DFT results

With PET-OMAD-S (machine-learned potential), we obtain for hexagonal V3MoN4 in #187 a polycrystalline shear modulus in the Voigt-Reuss-Hill approximation of 236.1 GPa, a Young's modulus (Voigt–Reuss–Hill average) of 570.1 GPa, an elastic tensor component C11 of 595.7 GPa, an elastic tensor component C12 of 151.5 GPa, an elastic tensor component C13 of 162.7 GPa and an elastic tensor component C33 of 803.0 GPa.
With rev-vdW-DF2, we obtain for rhombohedral Sr2RuGa in #160 ((0001) plane strained biaxially by +1.5%) (remark: without LO-TO splitting) a highest optical phonon frequency at Γ of 213 1/cm.
With SOGGA, we obtain for CsCdBiBr6 in P312 an elastic tensor component C33 of 11.97 GPa, an elastic tensor component C44 of 4.83 GPa, a Poisson's ratio (Hill) of 0.350, a longitudinal acoustic velocity (polycrystalline average) of 2.033 km/s, a polycrystalline transverse sound velocity of 0.977 km/s and a Debye temperature from elastic wave velocities of 95.34 K.
With optB88-vdW, we obtain for tetragonal Y2PdAg in #123 ((110) plane strained biaxially by -1%) (remark: doubtful) a mean density of states in a window of roughly ±0.2 eV centred on E_F of 0.800 states/eV per atom and an average v_F of 4.574 10⁵ m/s.